Computed values

Compound & Theory & Sc-Cl distance in the transition state (breaking bond) [Å] & Al-Cl distance in the transition state (forming bond) [Å] & Magnitude of the transition state's imaginary frequency (rigid slab) [cm-1] & Net Bader charge on the adsorbate in the transition state [e] & Zero-point correction to the forward barrier [eV] \\
\hline
reaction Al(CH3CH(CH2)CH3)2* + ScCp2Cl* → Al(CH3CH(CH2)CH3)2Cl* + ScCp2* on Al/Sc-terminated Al3Sc(111) & rev-vdW-DF2 & 2.82 & 3.00 & 56 & -0.28 & -0.05 \\